Simulation summary

Formula  Space group  Case  Method  Remark  Result
hexagonal La2O3  P-3m1  copper-on-lanthanum substitution (Cu_La), net spin 0 μB at charge 0 and 1 μB at charge -1  r2SCAN + one-dimensional multiphonon theory with HSE06 coupling  it has rearranged away from the named sites; such values missed their lab check badly, and real capture can be far faster  electron capture cross section by direct multiphonon emission at 300 K for the defect in charge state 0 1.8e-24 cm²
SiH3N(CH3)2 adsorbate on the Si-terminated (111) surface of CoSi2 precovered with 3.4 C₂H₅C₅H₄ per nm²  -  1.49 nm² cell  rev-vdW-DF2  the layer has a lower arrangement that the search missed  net charge of the adsorbed species by Bader analysis 0.00 e; work function change upon adsorption, ΔΦ 0.10 eV; highest harmonic wavenumber of the adsorbate 2999 1/cm
Al3Ta intermetallic  I4/mmm  oxygen–vacancy defect pair (O_i–Va_Al), vacancy on the 4d Al site, D022 structure  RPBE + defect scattering theory  not checked against measurements; only the initial slope, as a whole at.% may add far less; spin-orbit coupling would change it  Δρ0,avg/c in the dilute limit 64.8 μΩ cm per at.%
wurtzite ZnO  P63mc  silicon–tin defect pair (Si_Zn–Sn_Zn), charge +2, Cs symmetry, local vibrational mode: the highest of 6, mainly a stretch of O-Si  PBEsol at r2SCAN's lattice  its lab check passed, but had no case like this  harmonic frequency 847 1/cm
reaction Rh(CH2CHCHCH2)(Cp)* → Rh(cyclo[CCHCHCHCH])(CH2CHCHCH2)* + H* on Rh(211) precovered with 7.9 O per nm²  -  1.78 nm² cell  optB88-vdW//rev-vdW-DF2  the same calculation in rev-vdW-DF2 missed its lab check on clean surfaces' barriers; the surface itself rearranges; the layer rearranges into a higher form than its reference, and a lower one may exist  barrier height from the adsorbed reactant to the transition state 0.93 eV; TS energy vs. gas-phase reactant -1.11 eV; ETS(covered) − ETS(clean), both relative to the gas phase 2.07 eV
wurtzite AlN  P63mc  scandium–zirconium defect pair (Sc_Al–Zr_Al), charge -1, spin 1, about Cs symmetry, nucleus: Al with 4 N at 1.83 to 1.90 Å, 3.24 Å from the atom with the most spin, mean of 2 alike  HSE06 hybrid DFT  the isotropic part lacks core polarization  ²⁷Al principal hyperfine constant Aii (smallest in magnitude) 10.7 MHz; intermediate-magnitude principal value of the ²⁷Al hyperfine tensor 11.3 MHz; ²⁷Al principal hyperfine constant Aii (largest in magnitude) 13.2 MHz
the reaction RuF5* → RuF4* + F* on Al-terminated RuAl(100) precovered with 14.9 H per nm²  -  1.07 nm² cell  harmonic transition-state theory on optB88-vdW//rev-vdW-DF2  the same calculation in rev-vdW-DF2 missed its lab check on clean surfaces' barriers; the layer rearranges into a higher form than its reference, and a lower one may exist; any barrier to entering the layer is left out; may be too fast, as any rise to the separated fragments isn't counted  base-10 logarithm of the reaction probability per incident gas molecule at 300 °C, if not blocked by the layer 0.0
a shorted capacitor of wurtzite Al0.67Sc0.33N (0001) between Pd(001) electrodes  -  8 cation planes thick, ordered alloy with zigzag chains of the rarer cation, fcc Pd strained to fit the film, abrupt single-domain model, planes counted from the interface that the polarization points away from  r2SCAN+rVV10  not checked against measurements; the electrode is strained by up to 6.7%; an electrode reconstructed  average Bader charge of the cations in cation plane 7 2.23 e; average Bader charge of the cations in cation plane 8 2.16 e
a-GaZnO (Ga:Zn = 1:1)  -  O atom (bonded to 2 Ga and 1 Zn; 2.91 Å from the defect) at an O vacancy holding two H (charge 0; as two H on metals; the missing O was bonded to 1 Ga and 2 Zn; nearest metals Ga at 1.8 Å, Zn at 2.0 Å, Zn at 2.1 Å, Zn at 2.8 Å and Zn at 3.7 Å)  LAK on r2SCAN geometries  such values missed their lab check; a learned potential made the glass  nuclear quadrupole coupling constant C_Q of ¹⁷O 4.33 MHz
α-Al2O3  R-3c  mercury-on-aluminum substitution (Hg_Al), net spin 1 μB at charge 0 and 0 μB at charge -1  r2SCAN meta-GGA  -  configuration coordinate displacement ΔQ for the 0/-1 transition 3.75 amu^½ Å; maximum atomic displacement between charge states 0 and -1 0.24 angstrom
P at the Σ9 (111)/(-1-15)[1-10] asymmetric tilt grain boundary in fcc Cu  -  one solute atom per 1.00 nm²  r2SCAN meta-GGA  not checked against measurements  free surface segregation energy E_seg (bulk Cu substitutional reference, most stable site on either fracture surface, exothermic negative) -1.28 eV
elementary step HCOOH* → COOH* + H* on F-covered Mo(321) with 10.8 preadsorbed F atoms per nm²  -  1.11 nm² cell  harmonic transition-state theory on rev-vdW-DF2  this method missed its lab check on clean surfaces' barriers; the layer rearranges into a higher form than its reference, and a lower one may exist  common logarithm of the rate constant of the back reaction in s⁻¹ per site, at 300 °C and unit coverages 6.6